Simulation summary

compound	space group	case	method	remark	result
dissociative attachment of an electron to an isolated InBr3(thf) molecule to give InBr2(thf) and an atomic bromine anion	-	thf: tetrahydrofuran	B2GP-PLYP-D3(BJ)//ωB97X-D3(BJ)	not checked against measurements	thermodynamic energy threshold E_thr at 0 K 0.22 eV
ScAl7N8	Cm	Y on Sc's site, an ordered alloy	HSE06	-	luminescence band width at 300 K for capture of an electron by the defect with charge +1 0.59 eV
first transition state in the aqueous cleavage of the Si-O bond of Si(OH)3-OSn(OH)3 (a cluster model of a silicate of Sn) by F⁻	-	3 further explicit waters, etchant at 1 mol/L, associative path; at this point: Si-F forms	ωB97M-V/SMD//B3LYP-D4	-	Wiberg bond index (WBI) for the Si-O bond to the departing group 0.78; IAO atomic charge at the Si centre 1.87 e; q_IAO(leaving O) -1.06 e; Wiberg bond order (WBO) of the forming silicon–fluorine bond 0.30
amorphous In-Ga-Zn-O (In:Ga:Zn = 5:1:3)	-	In atom (bonded to 6 O at 2.09 to 2.24 Å), quenched structure 3, no defects	HSE06 on r2SCAN geometries	such values missed their lab check, which had only other elements; a learned potential made the glass	¹¹⁵In NMR quadrupolar coupling parameter C_Q 149 MHz
H2O2 adsorption on Si(100)-2×1 with a single Cl on each atom of every dimer	-	molecular adsorption, coverage 0.85 nm⁻²	ωB97M-V//r2SCAN+rVV10	not checked against measurements; at best metastable, as a reacted form is lower in r2SCAN+rVV10	energy of adsorption, negative when adsorption is favorable -0.34 eV
pristine Ir(111)	-	surface Ir atom (bonded to 9 Ir, and to Cl of the adsorbate; 0.1 Å above the adsorbate-free surface's top heavy atom; one of 2 alike) beside intact adsorbed AlCl3, at a coverage of 0.98/nm²	r2SCAN ΔSCF on r2SCAN+rVV10 geometries	its lab check passed, but had no case like this	Ir 4f7/2 core-electron binding energy (CEBE) from EF on a scale anchored to one measured line 60.58 eV; Ir 4f7/2 core-level shift with respect to the substrate line -0.23 eV; initial-state part of BE(Ir 4f7/2) − BE(substrate Ir 4f7/2) -0.26 eV; screening component of the substrate-referenced iridium 4f7/2 binding-energy shift 0.03 eV
cation–anion codoped Pca2₁ HfO2 (Sc on 3.12% of cation sites, F on 1.56% of anion sites)	-	zero external stress, random alloy modelled by one Hf31ScO63F SQS	r2SCAN+rVV10	-	ρ 10.352 g/cm^3; ω_eff of the polar phonons 312 1/cm
gaseous LaCl3(NH3)	-	-	PBE0-D3(BJ)	-	dipole moment of the molecule, μ 2.98 D; ε_HOMO -8.47 eV; theoretical HOMO–LUMO gap 7.06 eV; zero point energy 106.1 kJ mol⁻¹; absolute entropy at 298 K (standard state) 414 J/(mol K); harmonic wavenumber of the strongest infrared band 306 1/cm
an isolated pair of neutral Cs and Ir atoms	-	lowest electronic state found, relative to the separate atoms	scalar-relativistic CCSD(T)	not checked against measurements	energy relative to the separated atoms at R = 0.45 Å 6200.7 eV; energy relative to the separated atoms at R = 0.5 Å 4479.1 eV; energy relative to the separated atoms at R = 0.9 Å 540.1 eV; energy relative to the separated atoms at R = 1 Å 340.8 eV; energy relative to the separated atoms at R = 1.1 Å 215.4 eV
ClF⁻ + O dissociation channel of electron attachment to an isolated ClOF molecule	-	-	B2GP-PLYP-D3(BJ)//ωB97X-D3(BJ)	not checked against measurements	thermodynamic energy threshold E_thr at 0 K -0.80 eV
gas-phase reaction Ti(NEt2)4 + NH3 → Ti(NH2)(NEt2)3 + HNEt2	-	-	transition-state theory on ωB97M-V//PBE0-D3(BJ)	not checked against measurements; the barrier from the reactants' complex may be much higher	log10(k_obs/s⁻¹) under pseudo-first-order conditions, 100 Pa co-reactant, 200 °C -6.2; log10(k_obs/s⁻¹) under pseudo-first-order conditions, 100 Pa co-reactant, 300 °C -4.8; log10(k_obs/s⁻¹) under pseudo-first-order conditions, 100 Pa co-reactant, 400 °C -3.8
pair of neutral Te and Lu atoms in vacuum	-	lowest state identified, spin-unrestricted SCF	scalar-relativistic r2SCAN	-	number of excess majority-spin electrons at a distance of 0.9 Å 1; number of excess majority-spin electrons at a distance of 1 Å 3; number of excess majority-spin electrons at a distance of 1.1 Å 3; number of excess majority-spin electrons at a distance of 1.2 Å 3; number of excess majority-spin electrons at a distance of 1.3 Å 3; number of excess majority-spin electrons at a distance of 1.4 Å 1
pair of neutral B and Tl atoms in vacuum	-	lowest-energy electronic solution found, classical scattering integral over the repulsive part of the pair potential, energy as ECM	scalar-relativistic CCSD(T)	not checked against measurements	elastic momentum-transfer cross section Qm at 100 eV 2.83 Å²; elastic momentum-transfer cross section Qm at 300 eV 1.63 Å²; elastic momentum-transfer cross section Qm at 1000 eV 0.789 Å²; elastic momentum-transfer cross section Qm at 3000 eV 0.355 Å²
a-SiO2 slab with 4.1 surface OH per nm²	-	reaction O-H* + SiMe3(OMe) → O-SiMe3* + MeOH (SiMe3(OMe) = methoxytrimethylsilane), 1.45 nm² surface unit cell, gas-phase pressure of 10 Pa	transition-state theory on ωB97M-V//r2SCAN+rVV10	r2SCAN+rVV10 missed its lab check on sticking probabilities; one patch of a glass that a learned potential made; the slab has a lower form	lg(r_net / s⁻¹) per site, competing pathways excluded, T = 150 °C -8.4; lg(r_net / s⁻¹) per site, competing pathways excluded, T = 250 °C -7.3; lg(r_net / s⁻¹) per site, competing pathways excluded, T = 350 °C -6.5; lg(r_net / s⁻¹) per site, competing pathways excluded, T = 450 °C -5.9
NbN	P-6m2	H migration by the interstitial mechanism, no tunneling, in the slowest direction, within the (001) plane	RPBE + harmonic transition-state theory on rescaled r2SCAN geometries and vibrations	not checked against measurements	log₁₀[D(100 °C)/(m² s⁻¹)] -34.1; log₁₀[D(400 °C)/(m² s⁻¹)] -21.4; log₁₀[D(800 °C)/(m² s⁻¹)] -15.4; Arrhenius activation energy Ea of diffusion at 400 °C 2.12 eV; base-10 logarithm of the Arrhenius prefactor for diffusion in m²/s at 400 °C -5.5
Pd(111) slab with a single I-for-Pd substitution at 2.3 Å depth	-	-	BEEF-vdW on rescaled rev-vdW-DF2 geometries	the same calculation in rev-vdW-DF2 missed its lab check on pure metals	incorporation energy of I in place of Pd (I supplied by gaseous HI minus ½ H2, displaced atom going to crystalline Pd) 0.21 eV; segregation energy E_seg with respect to the same type of site at a depth of 4.5 Å (negative if this site is favoured) -0.07 eV
As substituting for Si at the coincidence interface of C54 TiSi2(001) with Ru(0001)	-	substituting on the most compressed Si site, one solute atom per 0.79 nm², matched at 1:3 surface cells, rotated by 29.9°, Ru strained by 2% and 1.4%, with a the shortest axis and c the longest	r2SCAN	not checked against measurements; an idealized interface, with no sites tried inside the Ru	segregation energy E_seg (zero: solute substituting in bulk TiSi2, negative: bound) 0.49 eV
amorphous In-Ga-Zn-O (In:Ga:Zn = 5:1:6)	-	In atom (neighbours O at 2.07, 2.07, 2.09 and 2.13 Å; H at 2.28 Å; nearest metal Zn at 3.22 Å; 2.28 Å from the defect) at interstitial H (charge 0; as H on metal; nearest metals Zn at 1.7 Å, In at 2.3 Å, In at 2.5 Å, In at 3.1 Å and Zn at 3.2 Å)	HSE06 on r2SCAN geometries	a learned potential made the glass; the structure isn't a minimum in HSE06; this form is never the stable one in HSE06	site-projected s spin magnetisation (PAW sphere) -0.007 electrons; spin-up minus spin-down p occupancy of the atom's PAW sphere -0.003 electrons; l = 2 spin population in the atom's PAW augmentation sphere 0.008 electrons
gaseous ZrH3	-	-	PBE0-D3(BJ)	-	dipole moment of the molecule, μ 1.41 D; ε_HOMO -5.52 eV; theoretical HOMO–LUMO gap 3.26 eV; zero point energy 39.1 kJ mol⁻¹; absolute entropy at 298 K (standard state) 244 J/(mol K); harmonic wavenumber of the strongest infrared band 1634 1/cm
beta-Ga2O3	C2/m	S migration by the interstitial mechanism, path: the lowest for long-range travel along one line, charge 0	PBEsol	not checked against measurements	migration barrier 0.26 eV
substitutional N on the O site in amorphous In-Zn-O (In:Zn = 1:2)	-	former O site (originally 3 × Zn at 1.92/1.99/2.08 Å, 1 × In at 2.10 Å), EF at CB edge, vs. 1/2 N2 and 1/2 O2	DD-PBE0	a learned potential made the glass; not checked against measurements, and a related check on crystals missed; a single hole may be bound too weakly; one site in one model	defect formation energy, q = 0 4.84 eV
the gas-phase dissociation RuBr2(CO)4 → RuBr(CO)4 + Br	-	-	B2GP-PLYP-D3(BJ)//ωB97X-D3(BJ)	not checked against measurements	bond strength (BDE, 0 K) 2.66 eV
In-doped ZnO (P63mc, 2.78% of Zn sites substituted, 1.2×10²¹ cm⁻³)	-	neutral dopants in a periodic supercell, undoped r2SCAN lattice parameters, without SOC	LAK on r2SCAN geometries	not checked against measurements	Fermi level position above the CBM (pristine host, same electron density, compensating jellium) 1.185 eV
Σ = 3 asymmetrical [1-10] tilt boundary (55-4)/(-1-18) in b.c.c. molybdenum	-	-	RPBE	not checked against measurements	interfacial work of separation 4.78 J/m²
vdW heterojunction of 1L ZrS2 on 1L H-MoTe2 with antiparallel AbA-BaC stacking order	-	stacking listed bottom to top, anions in uppercase, layers strained to a common in-plane lattice constant	LDA	not checked against measurements; rough, as the gap is nearly or fully closed	distance from the top atomic plane of the lower layer to the bottom atomic plane of the upper layer 3.088 Å; potential step (top vacuum minus bottom vacuum) -463.9 mV; wavenumber of the rigid-layer shear mode 14.3 1/cm; rigid-layer breathing mode frequency 35.6 1/cm
S substitutionals on Ti sites at the (131) TB in C54 TiSi2	-	solute density 1.37 per nm², axis labels chosen so that a < b < c	LAK + Landauer transport	the same calculation in r2SCAN missed its lab check on pure metals' clean boundaries; may not be converged	additional specific resistance due to the solute -0.060 fΩ m²; ASR (area-specific resistance) 1.85 fΩ m²; average electron reflection coefficient 53.8 %; Landauer G/A 0.2904 ×10¹⁵ S/m²
the reaction SiHCl3* → SiHCl2* + Cl* on Rh(111)	-	-	harmonic transition-state theory on RPBE//rev-vdW-DF2	it probably has a faster way to split	log10 kb (s⁻¹ per site, unit coverages) at 300 °C -3.4; log10 γ at 300 °C, γ = reaction probability per gas-surface collision -14.3
amorphous La2Si2O7	-	reaction La-O + H2O → La-OH + H-O of one molecule with one La-O bond, at one 2.16 Å bond picked for a low transition state, with the attacked La bonded to 6 O, and the leaving O to 3 La at angles of 127° and 138° to the bond	r2SCAN+rVV10	this method missed its lab check on reaction energies; a learned potential made the glass; other bonds change too; the search is unsure in glasses with a metal; the attacked bond doesn't fully break	reaction energy relative to the gas-phase molecule and the pristine glass (negative = exothermic) -1.07 eV
LaPtSi2	Cmcm	r2SCAN structure, axes c < a < b	PBEsol + Boltzmann transport with a constant mean free path	not checked against measurements	orbital MR (B ⊥ I, Bλ = 100 T nm, three-axis average) 2.1 %; orbital MR (B ⊥ I, Bλ = 1000 T nm, three-axis average) 48 %; orbital LMR at B × MFP = 100 T nm (mean of three axes) 0.74 %; orbital LMR at B × MFP = 1000 T nm (mean of three axes) 14 %
EI fragmentation SeH + e⁻ → H⁺ + Se + 2e⁻ in the gas phase	-	-	PBE0-D3(BJ)//ωB97X-D3(BJ)	not checked against measurements	thermodynamic energy threshold E_thr at 0 K 16.81 eV
gaseous AlCl(NMe2)2	-	name: chlorobis(dimethylamido)aluminium	ωB97M-V//ωB97X-D3(BJ)	-	first vertical ionization energy 8.27 eV
loss of one O atom from adsorbed CH3C(O)CHO to the Cu(111) surface, leaving CH3C(CH)O* and O*	-	-	RPBE//rev-vdW-DF2	the reactant is unbound in this method, so this means little	transition-state energy relative to the adsorbed reactant 1.37 eV